First-principles data

Al2YLaO6 (Pmma), ordered, space group Pmma, 33% unlike pairs by DFT (PBEsol) => E_form -3.40 eV/atom
CuNaPS4 (I-4) by DFT (PBEsol) => E_form -0.44 eV/atom
Sc2Ca3O6 (I4/mmm) by LAK (remark: doubtful: it includes the strain energy of another functional's geometry) => E_form -3.37 eV/atom
Sn2VS6 (R-3) by rVV10 => E_form -0.59 eV/atom
Pt2V2TiTa3 (I4mm) by DFT (PBEsol) => E_form -0.38 eV/atom
Ti4SnS7Se3 (P3m1) by rev-vdW-DF2 => E_form -1.17 eV/atom
tetragonal TiZn2O4 by SevenNet-l3i5 (machine-learned potential) => E_form -2.11 eV/atom; vs experimental value: formation enthalpy = -1649.8 kJ/mol (tetragonal, 298 K)
ordered ScSi1.5Ge0.5 (Pm) by r²SCAN+SOC (remark: doubtful: it includes the strain energy of another functional's geometry) => E_form -0.53 eV/atom
Hf2BiScBa2O9 (Cmmm) by DFT (PBEsol) => E_form -3.06 eV/atom
HfZrS2Se2 (P1) by rVV10 => E_form -1.50 eV/atom
V3MoAl2C2 (P3m1) by DFT (PBEsol) => E_form -0.47 eV/atom
ordered Ba0.25Sr0.75AuPb (C2/m) by SevenNet-l3i5 (machine-learned potential) => E_form -0.61 eV/atom
Cu11Ru (C2/m) by DFT (PBEsol) => E_form 0.09 eV/atom
HgPb4SeTe4 (I4mm) by r2SCAN meta-GGA => E_form -0.41 eV/atom
MoAg2Br6 (R-3) by DFT-LDA (remark: doubtful: it includes the strain energy of another functional's geometry) => E_form -0.65 eV/atom
RbKAuAs (P21/m) by r2SCAN meta-GGA => E_form -0.62 eV/atom
SiTe2 (I4/mcm) by HSE06 hybrid DFT => E_form 0.38 eV/atom
NbRuN (P4/nmm) by DFT (PBEsol) => E_form -0.69 eV/atom
MoPt2Se3Te3 (P3m1) by PET-OMat-S (machine-learned potential) (remark: doubtful: it includes the strain energy of another functional's geometry) => E_form -0.26 eV/atom
Ti3S3Se2Te (P3m1) by HSE06+D3(BJ) (remark: doubtful: it includes the strain energy of another functional's geometry) => E_form -1.33 eV/atom
Fe2Co3PtNi2 (Cmmm) by MS0 (remark: doubtful: it includes the strain energy of another functional's geometry) => E_form -0.20 eV/atom
ZnNi6Mn (P4/mmm) by SevenNet-l3i5 (machine-learned potential) => E_form -0.12 eV/atom
FeTl3 (P42/mnm) by r2SCAN meta-GGA => E_form 0.28 eV/atom
ordered Ta0.5Nb0.5 (Pmm2) by DFT-LDA (remark: doubtful: it includes the strain energy of another functional's geometry) => E_form 0.02 eV/atom
NiWP2 (P63/mmc) by RPA@r²SCAN => E_form -0.45 eV/atom
Ba2N (R-3m) by HSE06+D3(BJ) => E_form -0.55 eV/atom
CsRb2AsO4 (I-42m) by r2SCAN meta-GGA => E_form -1.84 eV/atom
BiSF (P63mc) by rev-vdW-DF2 => E_form -1.35 eV/atom
Nb2Co8NiTa (P3m1) by DFT (PBEsol) => E_form -0.20 eV/atom
Ce2SeH4 (R-3m) by r2SCAN meta-GGA => E_form -1.05 eV/atom
PbGeSeO6 (P312) by DFT-LDA => E_form -1.48 eV/atom
Zn5Li4 (I4/mmm) by PET-OMat-S (machine-learned potential) => E_form -0.17 eV/atom